First-principles data

At the r2SCAN+U+rVV10 level, monoclinic NH4VO(PO4)·H2O (P2_1) shows a density of states effective mass for electrons of 14 m_e, an effective density of states in the conduction band at room temperature of 1.3e+21 per cm³, an energy offset of the next same-spin conduction band of 0.00 eV, a separation between E_c↑ and E_c↓ of 0.73 eV, an effective mass (holes) of 32 m_e and a m*_DOS,h of 16 m_e. According to r2SCAN+rVV10, rhombohedral InLaNa2I6 (R3) has an electric field gradient (EFG) V_zz at lanthanum nuclei of 0.131 ×10²¹ V/m², a η_Q(La) of 0.00, a La NQCC (absolute value) of 0.652 MHz, a La NQR frequency ν_NQR (highest line) of 0.140 MHz, an electric field gradient (EFG) V_zz at indium nuclei of 1.27 ×10²¹ V/m² and a η_Q(In) of 0.00.